Computed values

With ωB97M-V/SMD//B3LYP-D4, we obtain for the aqueous cleavage of the Sb-O bond of Sb(OH)2-OSb(OH)2 (a cluster model of the native oxide of a III-V compound of Sb) by OH⁻ (3 further explicit waters, etchant at 1 mol/L, associative path) (remark: this method missed its lab check) a complexation free energy at 25 °C (reactant complex minus separated reactants) of 3.9 kJ/mol, a Gibbs free energy difference ΔG at 25 °C of transition state 1 (Sb-O formation accompanied by H transfer) with respect to the sum of the isolated reactants of 25.3 kJ/mol, a free energy ΔG of the reaction intermediate referenced to infinitely separated reactants (adduct, 25 °C) of 9.0 kJ/mol, a Gibbs energy of the second transition state relative to the separated reactants (Sb-O forms and Sb-O breaks, 25 °C) of 26.1 kJ/mol and a Gibbs free energy of the product complex relative to the separated reactants at 25 °C of 15.4 kJ/mol.
With r2SCAN+rVV10, we obtain for the reaction Si-O + NH3 → Si-NH2 + H-O of one molecule with one Si-O bond in a-SiOₓ (x = 1.75, Si$_{40}$O$_{70}$ model) (mean over 3 typical bonds) (remark: this method missed its lab check on reaction energies; the glass is a bond-switching model; at some sites the attacked bond doesn't fully break) a reaction energy ΔE referenced to the isolated molecule and the bare glass, negative if favorable of 1.10 eV.
With RPBE//rev-vdW-DF2, we obtain for Cl-precovered Mo(110) (8.9 Cl per nm²) with adsorbed H$_{2}$ (1.12 nm² cell) (remark: the same calculation in rev-vdW-DF2 missed its lab check on clean surfaces) an adsorption energy E$_{ads}$ (negative = bound) of 0.05 eV.
Calculations on polar orthorhombic (Pca21) Hf0.5Zr0.5O2 with Sc on 6.25% of the cation sites and compensating vacancies on 1.56% of the O sites ((111) film at +2% biaxial strain, one quasi-random Hf15Zr15Sc2O63 cell, single domain, axis 1 the long one and 3 along the polarization as counted from fluorite) with PBEsol (remark: not checked against measurements) yield a piezoelectric modulus d$_{33}$,f of a laterally clamped film along the surface normal of 0.53 pm/V.